DFT results

Crystal	Theory	Remark	Electron barrier from the lower sheet into the upper [eV]
2D heterostructure Bi2Se3/GaS	r²SCAN+rVV10 with HSE06 band edges	-	-1.954
HfSe3 on BiOBr	r²SCAN+rVV10 with HSE06 band edges	-	0.279
Mo0.5W0.5Te2 on BiTeI	r²SCAN+rVV10 with HSE06 band edges	unreliable, as it has next to no gap	1.661
2D heterostructure BiTeBr/BiTeI	r²SCAN+rVV10 with HSE06 band edges	-	-0.360
GeI2 on BiTeBr	r²SCAN+rVV10 with HSE06 band edges	-	2.096
2D heterostructure GeBi2Te4/HfSe2	r²SCAN+rVV10 with HSE06 band edges	-	-0.102
2D heterostructure antimonene/BiTeI	r²SCAN+rVV10 with HSE06 band edges	unreliable, as it has next to no gap	1.868
Bi2Te2Se on WSi2N4	r²SCAN+rVV10 with HSE06 band edges	-	-2.090
2D heterostructure WTeSe/BiTeCl	r²SCAN+rVV10 with HSE06 band edges	unreliable, as it has next to no gap	1.876
BiTeBr on In2Se3-down	r²SCAN+rVV10 with HSE06 band edges	unreliable, as it has next to no gap	-1.686
PtTeSe on Bi2Te2Se	r²SCAN+rVV10 with HSE06 band edges	-	0.657
2D heterostructure Bi2Te2Se/PtO2	r²SCAN+rVV10 with HSE06 band edges	-	-0.617
2D heterostructure PbI2/Mo0.5W0.5Te2	r²SCAN+rVV10 with HSE06 band edges	-	-0.693
CdI2 on BiBrTe	r²SCAN+rVV10 with HSE06 band edges	-	1.057
2D heterostructure PbI2/In2Se3-down	r²SCAN+rVV10 with HSE06 band edges	-	-0.341
2D heterostructure ZrNI/BiTeI	r²SCAN+rVV10 with HSE06 band edges	unreliable, as it has next to no gap	1.118